Crystal & Symmetry & Case & Functional & Remark & Result \\
\hline
β-Si3N4(0001) with 6.0 NH2 and 6.0 NH per nm² & - & band of the bend of NH bonded to two Si (2 modes per cell) at the reacting site after the step N-H* + SiH3(NiPr2) → N-SiH3* + HNiPr2, 1.5 nm² cell & PBEsol & such values missed their lab check in r2SCAN+rVV10; the product may have lower forms & intensity-weighted harmonic frequency ΣI_iω_i/ΣI_i 1153 cm⁻¹ \\
Si(110) covered with hydrogen except at the reacting site & - & loss peak (mostly the umbrella of CH3 bonded to Si) in the infrared difference spectrum (after less before, reacting groups only, field normal to the surface, 20 cm-1 line width) of the step SiH2CH3* → SiH* + CH4(g) (at two bonded surface atoms (Si-SiH2CH3 and Si-H)), cell area 1.3 nm² & r²SCAN+rVV10 & the product may have lower forms & harmonic frequency 1261 cm⁻¹ \\
(101) surface of α-cristobalite SiO$_2$ with 4.9 Q³ silanols/nm² & - & band of the antisymmetric Si-O stretch of O bonded to two Si (one mode per cell) at the reacting site after the step O-H* + Si(nPr)Cl3 → O-Si(nPr)Cl2* + HCl, cell area 1.6 nm² & r²SCAN+rVV10 & such values missed their lab check in r2SCAN+rVV10; the product may have lower forms & harmonic frequency 1107 cm⁻¹; ν̃_harm with H replaced by ²H 1110 cm⁻¹ \\
ferroelectric orthorhombic hafnia & - & hydrogen interstitial adjacent to carbon on the oxygen site (H$_\text{i}$–C$_\text{O}$), charge -1, at a 4-fold site of O, C1 symmetry, local vibrational mode: the 3rd highest of 3 & HSE06 at r²SCAN's lattice & its lab check passed, but had no case like this; may lie within the host's longitudinal optical band & harmonic vibrational frequency 804 cm⁻¹ \\
hydroxylated bixbyite In2O3(111), with 3.4 bridging OH per nm² & - & band of the O-H stretch of OH bonded to three In (3 modes per cell) at the reacting site before the step O-H* + HfCl4 → O-HfCl3* + HCl, 1.8 nm² cell & r²SCAN+rVV10 & such values missed their lab check in r2SCAN+rVV10 & intensity-weighted harmonic frequency ΣI_iω_i/ΣI_i 3784 cm⁻¹; Morse-corrected vibrational frequency 3598 cm⁻¹; ν̃_harm with H replaced by ²H 2755 cm⁻¹ \\
4H-silicon carbide & - & nitrogen interstitial adjacent to the hydrogen interstitial (N$_\text{i}$–H$_\text{i}$), 4H polytype, charge +1, Cs symmetry, local vibrational mode: the 4th highest of 5, a bend or wag of H across its bond to C & r2SCAN & - & harmonic vibrational frequency 1090 cm⁻¹; harmonic wavenumber for ¹²C → ¹³C isotopic substitution at a site 1.09 Å from the H atom of the defect 1089 cm⁻¹ \\
hydroxylated α-Al2O3(0001), with 15.3 bridging OH per nm² & - & gain peak (mostly the O-H stretch of weakly hydrogen-bonded OH bonded to two Al) in the infrared difference spectrum (after less before, reacting groups only, field normal to the surface, 20 cm-1 line width) of the step O-H* + SiCl4 → O-SiCl3* + HCl, 1.4 nm² cell & r²SCAN+rVV10 & such values missed their lab check in r2SCAN+rVV10; the product may have lower forms & harmonic frequency 3825 cm⁻¹ \\
wurtzite aluminum nitride & P6$_3$mc & carbon interstitial (C$_\text{i}$), charge +2, C3v symmetry, local vibrational mode: the only one, mainly a stretch of N-C & HSE06 at r²SCAN's lattice & - & harmonic vibrational frequency 2120 cm⁻¹ \\
otherwise H-covered Ge(110) & - & band of the rock of GeH3 bonded to Ge (2 modes per cell) at the reacting site after the step GeH4(g) → GeH3* + H* (at two bonded surface atoms (bare Ge and bare Ge)), 1.4 nm² cell & rev-vdW-DF2 & the product may have lower forms & intensity-weighted harmonic frequency ΣI_iω_i/ΣI_i 436 cm⁻¹ \\